Computed values

ωB97M-V/SMD//B3LYP-D4 gives the first transition state in the aqueous cleavage of the Si-Si bond of Si(OH)3-Si(SiH3)3 (a cluster model of silicon) by F⁻ (3 further explicit waters, etchant at 1 mol/L, associative path; at this point: Si-F forms) a Si-Si Wiberg bond order (bond to the leaving group) of 0.83, an intrinsic atomic orbital charge on the central Si of 1.59 e, an intrinsic atomic orbital charge on the leaving Si of -0.26 e and a Si-F Wiberg bond order (forming bond) of 0.22.

r²SCAN predicts that Al transport along the Σ9 (114) symmetric [1-10]-tilt grain boundary in face-centered cubic Cu (remark: this method missed its lab check; may depend on the cell's width) has an activation energy in the easiest direction minus the bulk's of -0.35 eV and an activation energy in the easiest direction minus the bulk's, plus the segregation energy of -0.44 eV.

DLPNO-CCSD(T)/CBS//B3LYP-D4 plus ωB97M-V/SMD solvation gives the aqueous reaction S(O)2(OH)(OOH) + H16Si10 (SMILES [SiH2]1[SiH]2[SiH2][SiH]3[SiH2][SiH]1[SiH2][SiH]([SiH2]2)[SiH2]3) → H16OSi10 (SMILES O1[SiH2][SiH]2[SiH2][SiH]3[SiH2][SiH]1[SiH2][SiH]([SiH2]2)[SiH2]3) + H2SO4 (1 mol dm⁻³ in pure water, undissociated forms, no explicit solvent) (remark: checked against only a few measurements) a Gibbs energy of reaction at 25 °C of -488.1 kJ/mol.

G0W0@ωB97X-D3(BJ)//ωB97X-D3(BJ) gives gaseous MnI(CO)5 (name: pentacarbonyliodomanganese) (remark: not checked against measurements) a binding energy of occupied level 7 (counted from the highest, with levels of like energy grouped) of 15.4 eV, a binding energy of occupied level 8 (counted from the highest, with levels of like energy grouped) of 16.4 eV, a binding energy of occupied level 9 (counted from the highest, with levels of like energy grouped) of 16.9 eV, a binding energy of occupied level 10 (counted from the highest, with levels of like energy grouped) of 17.1 eV, a binding energy of occupied level 11 (counted from the highest, with levels of like energy grouped) of 17.6 eV and a binding energy of occupied level 12 (counted from the highest, with levels of like energy grouped) of 19.5 eV.

LC-ωPBE-D3(BJ)/SMD//B3LYP-D4 predicts that the aqueous oxidation of the Si-As bond of SiF3-AsH2 (a cluster model of arsenic-doped silicon) by peracetic acid (3 further explicit waters, etchant at 1 mol/L, multistep oxidation) (remark: this method missed its lab check) has a Gibbs energy barrier at 25 °C (largest rise from the reactants or any minimum reached first) of 84.5 kJ/mol and a log10 of the Eyring rate per bond in s⁻¹ (25 °C, 1 mol/L of etchant) of -2.0.

ωB97X-D3(BJ) gives the transition state of the gas-phase insertion SiH3N(CH3)2 + SiHCl → CH3N(CH3)SiH2SiH2Cl (singlet path) a magnitude of the imaginary frequency of 311 cm-1 and a total Hirshfeld charge on the first reactant's atoms of 0.13 e.

rev-vdW-DF2//r2SCAN+rVV10 predicts that the etch step CH3F(g) → CH3 (on 1 Ge) + F (on 1 Si) (CH3F breaking its C-F bond) on bare Si0.5Ge0.5(100), with buckled dimers (p(2×2)) (1.22 nm² cell) (remark: not checked against measurements; one random arrangement of the alloy) has an adsorption energy before reaction (negative if bound) of -0.34 eV and a reaction energy (from the separated reactants to the product) of -2.75 eV.

HSE gives oxygen vacancy (V_O) close to the interface between amorphous Y2O3 and amorphous SiO2 (4.3 Å from interface 1 in a-Y2O3, coordinated by 3 Y) (remark: one site in one model; the glass itself may hold the carrier; this method missed its lab check; includes rebonding) a vertical level above valence band of amorphous Y2O3 (charge +1 to 0) of 5.17 eV, a relaxation energy after the vertical transition (charge +1 to 0) of 0.90 eV, a vertical level above valence band of amorphous Y2O3 (charge 0 to +1) of 3.22 eV, a relaxation energy after the vertical transition (charge 0 to +1) of 1.05 eV and a mass-weighted displacement ΔQ between the charge states (+1/0) of 5.9 amu^½ Å.

HSE06 on r2SCAN+rVV10 geometries predicts that wurtzite AlN with 8.33% Y on the cation sublattice ((0001) layer, +1% biaxial strain, one quasi-random Al44Y4N48 structure, lowest polarization-inversion path found with no constraint on the path, 48 formula units) (remark: not checked against measurements) has a switching barrier of 65.7 meV per formula unit.

r²SCAN gives a Ga atom (bonded to 4 O; 3.31 Å from the defect) at interstitial H (charge -1; as H on metal; nearest metals Ga at 1.5 Å, Zn at 2.0 Å, Ga at 3.0 Å, Ga at 3.3 Å and Ga at 3.3 Å) in amorphous Ga-Zn-O with Ga:Zn = 5:1 (remark: such values missed their lab check; a learned potential made the glass; usually not the lowest form at this charge; includes a lasting rearrangement of the glass) a quadrupole coupling C_Q of ⁷¹Ga of -16.7 MHz and a field-gradient asymmetry η of 0.76.

PBEsol ΔSCF on r2SCAN geometries predicts that La_{Al}–Zr_{Al} in corundum (Al2O3) (charge +1, atom: O with 3 Al at 1.85 to 2.02 Å and 1 Zr at 2.01 Å, 2.0 Å from the defect) (remark: such values missed their lab check) has a core-level O 1s binding-energy shift (relative to the perfect crystal) of 0.39 eV.

r2SCAN with semicore states predicts that an O atom (bonded to 3 Ga at 1.84 to 1.90 Å) in a-InGaZnO (In:Ga:Zn = 1:4:1) (pristine structure from quench run 8) (remark: such values missed their lab check; a learned potential made the glass) has a quadrupole coupling C_Q of ¹⁷O of 6.27 MHz.

transition-state theory with Eckart tunneling on PBE0-D3(BJ)//ωB97X-D3(BJ) predicts that the gas-phase protolysis Ta(CH3)2(NH2)Cl2 + NH3 → Ta(CH3)(NH2)2Cl2 + CH4 (remark: the same calculation in ωB97M-V missed its lab check on rates) has a log10 of the rate constant in cm³ molecule⁻¹ s⁻¹ (100 °C, high-pressure limit) of -20.7, a log10 of the rate constant in cm³ molecule⁻¹ s⁻¹ (200 °C, high-pressure limit) of -19.4, a log10 of the rate constant in cm³ molecule⁻¹ s⁻¹ (300 °C, high-pressure limit) of -18.4 and a log10 of the rate constant in cm³ molecule⁻¹ s⁻¹ (400 °C, high-pressure limit) of -17.7.

r²SCAN predicts that Zn2SnO4 (P4122) with substitutional Mo_Zn on 3.12% of Zn sites, 7.7×10²⁰ /cm³ (dopants: neutral and periodic, site neighbors: 6 O, lattice: undoped r2SCAN, SOC: off) (remark: the same calculation in HSE06 missed its lab check) has a Fermi level above the valence band edge of 2.974 eV, a rise of the absorption edge of 0.961 eV, an optical effective mass of the electrons of 0.407 m_e and a unscreened plasma energy of 1.62 eV.

r2SCAN on HSE06 geometries predicts that the Ir_{Si} defect in β-Si3N4 (charge 0, spin 1/2, about Cs symmetry, nucleus: Si with 4 N at 1.69 to 1.74 Å, 3.13 Å from the atom with the most spin, mean of 2 alike) (remark: the isotropic part lacks core polarization) has an isotropic ²⁹Si hyperfine coupling a of -28.3 MHz and an axial ²⁹Si hyperfine coupling b (A∥ = a + 2b) of -1.94 MHz.

r2SCAN-D4/SMD//B3LYP-D4 predicts that the oxidative attack of aqueous HO2⁻ on the Ge–Si bond of the Ge(SiH3)(OH)F–SiH3 cluster model of SiGe (3 additional explicit water molecules, 1 M etchant, stepwise oxidation) (remark: this method missed its lab check; the change with temperature is unreliable; ωB97M-V's barriers for Ge and SiGe are far above those from measured etch rates) has a log10 of the Eyring rate per bond in s⁻¹ (80 °C, 1 mol/L of etchant) of 9.7.

r²SCAN predicts that a Zn atom (bonded to 5 O; 2.94 Å from the defect) at an O vacancy holding one H (charge +1; as H on metal; the missing O was bonded to 2 In and 2 Ga; nearest metals In at 2.1 Å, Ga at 2.2 Å, Ga at 2.4 Å, In at 2.5 Å and Zn at 2.9 Å) in a-InGaZnO (In:Ga:Zn = 2:3:1) (remark: such values missed their lab check; a learned potential made the glass; the sign means little, as η is near 1) has a quadrupole coupling C_Q of ⁶⁷Zn of 10.3 MHz and a field-gradient asymmetry η of 0.93.

TASK predicts that interstitial H near the pseudomorphic Al0.5Ga0.5N/GaN(0001) interface (N-face (000-1) GaN/Al0.5Ga0.5N interface 2, 5.1 Å on the GaN side, bonded to 1 N in charge state +1, to 3 Ga in charge state -1) (remark: one site in one model; its depth differs with its charge; the same calculation in HSE06 missed its lab check) has a transition level above valence band of GaN (+1/-1) of 2.47 eV.

optB88-vdW on rev-vdW-DF2 geometries predicts that an ordered monolayer of the amine C18H39N (R-NH2 → RNH2*, R = octadecyl) on uncoated rutile-phase TiO2(110) (2.61 × 10¹⁴ molecules/cm², 1 per cell) (remark: not checked against measurements; sensitive to the slab's thickness) has a reaction energy per molecule (from the uncoated surface and the gas, negative if favourable) of -3.51 eV.

HSE06 on r2SCAN+rVV10 geometries predicts that NaCl-type Al0.75Sc0.25N with 2.08% Zn and 2.08% Hf substitution on the cation sublattice (zero stress, one Al34Sc12HfZnN48 special quasirandom structure (SQS)) (remark: this method missed its lab check) has a computed band gap (counting any defect levels) of 2.8 eV.

HSE06 on r2SCAN geometries predicts that Be substituting for In at the P core of the Lomer edge dislocation in InP [F-43m] (Burgers vector 1/2⟨110⟩, line along ⟨110⟩, glide plane (001), core structure: 5/7 ring, one defect per 16.7 Å of line) (remark: the same calculation in r2SCAN missed its lab check in Si; includes the potential of a charged line, which depends on the cell; the crystal between the cell's cores is strongly sheared) has a binding energy to the dislocation (positive if they attract, charge -1) of 0.94 eV.

HSE06 on r2SCAN geometries predicts that an O atom (bonded to 1 Ga and 3 Zn; 3.63 Å from the defect) at interstitial H (charge -1; as H on metal; nearest metals Zn at 1.6 Å, Zn at 1.7 Å, In at 3.1 Å, In at 3.4 Å and Zn at 3.4 Å) in amorphous In-Ga-Zn oxide (In:Ga:Zn = 5:1:6) (remark: such values missed their lab check; a learned potential made the glass; usually not the lowest form at this charge; includes a lasting rearrangement of the glass) has a quadrupole coupling C_Q of ¹⁷O of -2.88 MHz.

RPBE gives Zn diffusion along the coincidence interface of Rh(111) with Ti-terminated TiN(111) (matched at 16:13 surface cells, rotated by 13.9°, TiN strained by -0.4% and -0.4%) (remark: the same calculation in r2SCAN missed its lab check; an idealized interface; metastable, as the host can rebuild around the defect) an activation energy including any defect formation (along [-101]) of 2.96 eV, an activation energy including any defect formation (along [1-21]) of 2.96 eV, an activation energy in the easiest direction minus the bulk's of -0.28 eV and an activation energy in the easiest direction minus the bulk's, plus the segregation energy of -0.43 eV.

DD-RSH-CAM predicts that the Sn_{As} defect in ordered AlSb0.125As0.875 [F-43m] (ordered alloy, 24g Wyckoff site, 4-fold Al coordination, average bond length 2.47 Å) (remark: this method missed its lab check) has a highest stable charge of 1 e and a lowest stable charge of -1 e.